| Formula | Symmetry | Method | Mean atomic volume [A^3/atom] |
|---|---|---|---|
| K3ZnCl5 | I4/mcm | DFT (PBEsol) | 27.1 |
| Sr2ZrHfO6 | P4/mmm, no. 123 | SevenNet-0 (machine-learned potential) | 14.5 |